{"formula": "non-crystalline In-Ga oxide of metal composition In:Ga = 1:5", "case": "In atom (bonded to 6 O; to 5 O without the defect; 2.86 Å from the defect) at interstitial H (charge +1; as a hydroxyl; nearest metals Ga at 2.4 Å, Ga at 2.6 Å, Ga at 2.7 Å, In at 2.8 Å and In at 2.9 Å)", "xc": "DFT-r2SCAN", "remark": "such values missed their lab check, which had only other elements; a learned potential made the glass; the sign means little, as η is near 1", "quadrupole coupling C_Q of ¹¹⁵In [MHz]": -168, "field-gradient asymmetry η": 0.95}
{"formula": "W–N bond cleavage in WO2(OH)-NHWO2OH (a cluster model of an oxidized tungsten nitride surface) by HF in aqueous solution", "case": "extra explicit waters: 3, etchant: 1 M, path: new group binds to the metal first", "xc": "LC-ωPBE-D3(BJ)/SMD//B3LYP-D4", "remark": "this method missed its lab check; in ωB97M-V/SMD it lies below a neighboring minimum, so is no barrier from that side; includes the metal's uptake of water; the metal may hold too few waters; forms with a further bridge, which can be much lower, were left out", "Gibbs energy of the second transition state relative to the separated reactants (W-N breaks and H transfer, 25 °C) [kJ/mol]": -35.6}
{"formula": "gaseous Ru(dmbd)(CO)2", "case": "name: dicarbonyl(2,3-dimethylbutadiene)ruthenium", "xc": "binary-encounter-Bethe (BEB) theory on G0W0 levels//ωB97X-D3(BJ)", "remark": "not checked against measurements", "electron-impact ionization rate coefficient (Maxwellian electrons, kT = 2 eV) [m³/s]": 1.2e-15, "electron-impact ionization rate coefficient (Maxwellian electrons, kT = 3 eV) [m³/s]": 7.8e-15, "electron-impact ionization rate coefficient (Maxwellian electrons, kT = 5 eV) [m³/s]": 4.3e-14, "electron-impact ionization rate coefficient (Maxwellian electrons, kT = 10 eV) [m³/s]": 2.1e-13}
{"formula": "gas-phase dissociative ionization e⁻ + Y(vinyl)3 → Y(vinyl)2 + C2H3⁺ + 2 e⁻", "xc": "B2GP-PLYP-D3(BJ)//ωB97X-D3(BJ)", "remark": "not checked against measurements", "thermochemical threshold energy at 0 K [eV]": 12.09}
{"formula": "clean monoclinic ZrO2(-111) slab", "case": "Cl atom (bonded to Ti) of intact adsorbed TiCl4, surface coverage 0.75 nm⁻²", "xc": "r2SCAN ΔSCF on r2SCAN+rVV10 geometries", "remark": "not checked against measurements", "core-level Cl 2p3/2 binding-energy shift (relative to Cl bonded to Ti in gaseous TiCl4) [eV]": -1.86, "initial-state part of the Cl 2p3/2 shift (relative to Cl bonded to Ti in gaseous TiCl4) [eV]": -0.70, "final-state (screening) part of the Cl 2p3/2 shift (relative to Cl bonded to Ti in gaseous TiCl4) [eV]": -1.16}
{"formula": "β-Ga2O3", "case": "magnesium–magnesium complex (Mg_Ga–Mg_Ga), charge +1, spin 3/2, on the Ga site with 6 O at a mean 2.00 Å and the Ga site with 6 O at a mean 2.00 Å, about C1 symmetry, nucleus: O with 2 Ga at 1.91 to 2.10 Å and 1 Mg at 2.14 Å, 3.15 Å from the atom with the most spin", "xc": "r2SCAN on HSE06 geometries", "quadrupole coupling eQVzz/h of ¹⁷O [MHz]": -11.6, "net spin on the atom (in its Voronoi cell) [electrons]": 0.757}
{"formula": "adsorbate-free Ge(100) with buckled Ge-Ge dimers in a p(2×2) arrangement", "case": "F atom (bonded to Ge of the surface; one of 2 alike) of the adsorbed product of the step WF5* → WF4* + F* (earlier: WF6 dissociates at its bond to F), surface coverage 0.78 nm⁻²", "xc": "r2SCAN ΔSCF on r2SCAN+rVV10 geometries", "remark": "not checked against measurements; the product may have lower forms", "initial-state part of the F 1s shift (relative to F bonded to W in gaseous WF6) [eV]": -2.83}
{"formula": "Si2N2O", "sg": "Cmc21, No. 36", "case": "aluminum–aluminum complex (Al_Si–Al_Si), charge 0, spin 1, about C1 symmetry, nucleus: Al with 1 O at 1.68 Å and 3 N at 1.79 to 1.89 Å, part of the defect, 1.86 Å from the atom with the most spin", "xc": "DFT-HSE06", "remark": "the isotropic part lacks core polarization", "isotropic ²⁷Al hyperfine coupling a [MHz]": -24.4, "axial ²⁷Al hyperfine coupling b (A∥ = a + 2b) [MHz]": -0.42}
{"formula": "Dy2O3", "sg": "Ia-3, No. 206", "case": "substitutional bromine impurity at the oxygen site (Br_O)", "xc": "DD-RSH-CAM", "remark": "a lower state may be missing; this method missed its lab check on levels", "emission width at 300 K (hole capture at charge 0) [eV]": 0.65}
{"formula": "alpha-Al2O3", "sg": "R-3c, No. 167", "case": "lanthanum–calcium complex (La_Al–Ca_Al), charge state -1", "xc": "DFT-r2SCAN", "Bader charge of Al (one atom 4.1 Å from the defect's centre) [e]": 2.51}
{"formula": "one adsorbed Mg atom on an Zn(0001) substrate", "xc": "transition-state theory on r2SCAN+rVV10", "remark": "this method missed its lab check on barriers; only a scale, as the barrier is under 3 kT", "rate per path of hopping in the easiest direction (25 °C) [s⁻¹]": 6.5e+11, "rate per path of hopping in the easiest direction (100 °C) [s⁻¹]": 7.2e+11, "rate per path of hopping in the easiest direction (250 °C) [s⁻¹]": 8e+11, "rate per path of hopping in the easiest direction (400 °C) [s⁻¹]": 8.5e+11}
{"formula": "Hf-site Zn near the a-HfO2/a-InGaZnO4 interface", "case": "at a depth of 1.3 Å in amorphous HfO2 from interface 2, 6-fold coordinated by O", "xc": "DFT-HSE06", "remark": "one site in one model; a metastable level; includes a wider rearrangement of the stack; involves a charge at which the stack's own anions bond to each other; this method missed its lab check; includes rebonding", "mass-weighted displacement ΔQ between the charge states (+2/+1) [amu^½ Å]": 5.1}
{"formula": "threefold-coordinated Si with back bonds to one Ge, one O and one Si near the interface of HfO2/SiO2 on Si-strained Si0.75Ge0.25(001)", "case": "0.6 Å into the Si0.75Ge0.25 from interface 1, the upper (001) face of Si0.75Ge0.25 against SiO2, total charge 0, reaction: Si-H + H2S → Si-SH + H2", "xc": "r2SCAN+rVV10", "remark": "one path at one site in one model; an end point may not be fully relaxed; the products have a lower arrangement; not checked against measurements", "reverse barrier [eV]": 2.23}
{"formula": "non-crystalline In-Zn oxide of metal composition In:Zn = 5:1", "case": "O atom (bonded to 1 In and 3 Zn; 3.18 Å from the defect) at an O vacancy (charge 0; the missing O was bonded to 2 In and 1 Zn; nearest metals Zn at 1.7 Å, In at 2.1 Å, In at 2.5 Å, Zn at 2.7 Å and In at 3.0 Å)", "xc": "LAK on r2SCAN geometries", "remark": "such values missed their lab check; a learned potential made the glass; it may ionize in a larger cell", "quadrupole coupling C_Q of ¹⁷O [MHz]": 1.08}
{"formula": "the reaction 1/3 Al(CH3)3(g) + CoCl2(g) → Co(s) + 1/3 AlCl3(g) + CH3Cl(g)", "xc": "RPBE//rev-vdW-DF2", "remark": "this method missed its lab check, putting depositions too far uphill", "electronic reaction energy [eV]": -1.66, "reaction free energy with each gas at 1 bar (200 °C) [eV]": -1.35, "reaction free energy with each gas at 1 bar (300 °C) [eV]": -1.30, "reaction free energy with each gas at 1 bar (400 °C) [eV]": -1.24}
{"formula": "HBr/m-HfO2(-111) at a coverage of 6.9 HBr per nm², starting from the clean surface", "case": "reaction HBr(g) → HBr(surface, split or whole), surface area of 1.31 nm² per cell", "xc": "r2SCAN+rVV10", "remark": "not checked against measurements; a rebuilt layer, which a real surface needn't reach", "mean reaction energy (from 5.3 per nm² up to this coverage) [eV]": -0.49}
{"formula": "thermal ALD of ZrAl3 on Al-terminated D023-ZrAl3(110) from Zr(N(CH3)2)3Cp, then Al(CH3CH(CH2)CH3)3", "case": "doses: 10 Pa for 2 s then 100 Pa for 10 s, with 5 s purges", "xc": "a mean-field microkinetic model on r2SCAN+rVV10//rev-vdW-DF2 (worse than guessing on published processes)", "remark": "this model missed its lab check; the model has no sink for the precursor's carbon, so any that stays limits growth; the cycles deposit an excess of the co-reactant's metal, with solid Al4C3 favoured; the co-reactant alone keeps depositing its own metal; not yet steady", "net Al growth per cycle (200 °C) [atoms/nm²]": 83, "net Zr growth per cycle (200 °C) [atoms/nm²]": 0.00}
{"formula": "protonolysis reaction WH2Cl4(g) + H2(g) → WH3Cl3(g) + HCl(g)", "xc": "PBE0-D3(BJ)//ωB97X-D3(BJ)", "remark": "the same calculation in ωB97M-V missed its lab check on transition metals' reaction enthalpies", "reaction enthalpy at 298 K [kJ/mol]": 27.0}
{"formula": "amorphous InGaZnO4 (cooled at 270 K/ps)", "case": "Zn atom (bonded to 3 O and 1 H; to 4 O without the defect; 1.73 Å from the defect) at an O vacancy holding one H (charge -1; as H on metal; the missing O was bonded to 1 In, 1 Ga and 2 Zn; nearest metals Ga at 1.7 Å, Zn at 1.9 Å, In at 2.1 Å, Zn at 2.2 Å and Zn at 3.4 Å)", "xc": "LAK on r2SCAN geometries", "remark": "such values missed their lab check; a learned potential made the glass; metals trap two of the electrons, and in HSE06 such forms are almost never as stable as charge +1", "quadrupole coupling C_Q of ⁶⁷Zn [MHz]": 31.9}
{"formula": "clean anatase TiO2(101)", "case": "Cl atom (bonded to Si) of intact adsorbed SiHCl3, surface coverage 0.86 nm⁻²", "xc": "r2SCAN on r2SCAN+rVV10 geometries", "remark": "at best metastable, as a reacted form is lower", "Bader charge of Cl (ground state) [e]": -0.73, "Bader charge of Cl (with the core hole, counting its charge) [e]": 0.05, "adsorbate's gain of Bader electrons with the core hole (which overstates the charge transfer)": 0.08}
{"formula": "bare NiSi(010), in the setting Pnma, whose b is the shortest axis", "case": "surface Ni atom (bonded to H and 4 Si, and to Si of the adsorbate; 0.2 Å above the adsorbate-free surface's top heavy atom) beside intact adsorbed SiH3(NMe2), coverage 0.89 per nm²", "xc": "r2SCAN+rVV10", "remark": "the thin slab distorts; the surface is metastable, as it has a lower form", "bond length Ni-H [Å]": 1.59, "shortest bond length Ni-Si [Å]": 2.25, "longest bond length Ni-Si [Å]": 2.39, "bond length Ni-Si (to the adsorbate) [Å]": 2.21}
{"formula": "reaction Hf(NH2)Cp2Cl* → Hf(NH2)Cp2* + Cl* on Hf/N-terminated HfN(100)", "xc": "harmonic transition-state theory on r2SCAN+rVV10//rev-vdW-DF2", "remark": "the same calculation in rev-vdW-DF2 missed its lab check on barriers; a lower minimum than the products' lies just after the saddle", "log10 of the backward rate constant in s⁻¹ (300 °C, per site at unit coverages)": 9.0}
{"formula": "4H-SiC", "case": "substitutional vanadium impurity at the silicon site adjacent to a substitutional arsenic impurity at the silicon site, hk configuration on Si sites, total magnetic moment 1 μ_B for q = +1 and 2 μ_B for q = 0", "xc": "DD-r2SCAN", "remark": "such barriers missed their lab check, and real ones can be far lower", "classical capture barrier from the configuration-coordinate curves (electron capture at charge +1) [eV]": 1.76, "Marcus capture barrier (electron capture at charge +1) [eV]": 1.53, "Marcus capture barrier (hole capture at charge 0) [eV]": 1.01}
{"formula": "one HF molecule on suspended monolayer h-BN containing a four-atom pore of one N and its three neighbours, edged by 6 atoms each terminated with one H", "xc": "rev-vdW-DF2 on r2SCAN+rVV10 geometries", "remark": "r2SCAN+rVV10 missed its lab check on the few such cases measured", "adsorption energy (in its physisorption well, negative if bound) [eV]": -0.350}
{"formula": "hexafluoroacetylacetone (enol) adsorbed on α-cristobalite SiO2(101) with 4.9 F per nm²", "case": "undissociated, 0.61 molecules/nm²", "xc": "HSE06-D3//r2SCAN+rVV10", "remark": "not checked against measurements", "adsorption energy (negative if bound) [eV]": -0.45}
{"formula": "C on Ga's site with added H near the interface of SiO2 on the polar faces of GaN", "case": "3.7 Å into the GaN from interface 1, the Ga face, (0001), of GaN against SiO2", "xc": "DFT-r2SCAN", "remark": "one site in one model; not checked against measurements", "binding energy (positive if bound) relative to a free H atom (charge 0 before and after) [eV]": 3.72, "binding energy (positive if bound) relative to a free H atom (Fermi level at the CBM of GaN) [eV]": 3.72}
{"formula": "interstitial F near the interface of amorphous Al2O3 on amorphous InGaZn4O7", "case": "3.7 Å into the amorphous Al2O3 from interface 1, bonded to 1 Al at charge +1, bonded to 2 Al at charge -1, Fermi level at the VBM of amorphous InGaZn4O7, against F2 molecules", "xc": "DFT-r2SCAN", "remark": "one site in one model; not checked against measurements", "formation energy (charge -1) [eV]": -1.40}
{"formula": "IrSi", "sg": "Pnma", "case": "Cr migration by the interstitial mechanism, axes b < a < c", "xc": "DFT-r2SCAN", "Bader charge of Cr (at the transition state) [e]": 0.94, "magnetic moment of Cr (at the transition state) [μB]": 2.89, "relaxation volume (at the transition state) [Å³]": 17.1, "shortest Cr-Si distance (at the transition state) [Å]": 2.37, "shortest Cr-Ir distance (at the transition state) [Å]": 2.45}
{"formula": "non-crystalline Ga-Zn oxide of metal composition Ga:Zn = 1:1", "case": "O atom (bonded to 1 Ga and 2 Zn; to 1 Ga and 3 Zn without the defect; 3.24 Å from the defect) at an O vacancy holding one H (charge -1; as H on metal; the missing O was bonded to 1 Ga and 2 Zn; nearest metals Zn at 1.5 Å, Zn at 2.1 Å, Ga at 2.7 Å, Ga at 2.9 Å and Ga at 3.4 Å)", "xc": "HSE06 on r2SCAN geometries", "remark": "such values missed their lab check; a learned potential made the glass; metals trap two of the electrons", "quadrupole coupling C_Q of ¹⁷O [MHz]": 3.59}
{"formula": "magnesium at the coincidence-lattice interface of iridium (111) with the tantalum-terminated (0001) face of WC-type TaN", "case": "substitutional at the Ir site under greatest compression, 1.02 nm² per solute, 16:13 supercell matching, rotation 13.9°, in-plane strain in TaN of 2.7% and 2.7%", "xc": "DFT-r2SCAN", "remark": "not checked against measurements; an idealized interface, with no sites tried inside the TaN", "segregation energy from a substitutional site in bulk Ir (negative if bound) [eV]": 0.01}
{"formula": "non-crystalline In-Ga oxide of metal composition In:Ga = 2:1", "case": "O atom (of a hydroxyl; neighbours In at 2.19 Å (which has 6 O), In at 2.23 Å (6 O), Ga at 2.24 Å (6 O); H at 0.981 Å; 0.98 Å from the defect) at interstitial H (charge -1; as a hydroxyl; nearest metals Ga at 2.6 Å, In at 2.7 Å, In at 2.7 Å, In at 2.8 Å and Ga at 3.0 Å)", "xc": "HSE06 ΔSCF on r2SCAN geometries", "remark": "a learned potential made the glass; it may ionize in a larger cell; metals trap two of the electrons, and in HSE06 such forms are almost never as stable as charge +1; without the cell's charged background, about 0.2 eV higher per unit of positive charge", "core-level O 1s binding-energy shift (relative to its element's mean in the defect-free film) [eV]": 1.61}
{"formula": "AlN", "case": "carbon–carbon complex (C_N–C_N), charge 0, atom: C with 4 Al at 1.93 to 2.00 Å, part of the defect", "xc": "PBEsol ΔSCF on r2SCAN geometries", "remark": "such values missed their lab check; less sure, as charge may have moved towards the hole", "core-level C 1s binding-energy shift (relative to C on N's site at charge -1) [eV]": 2.07}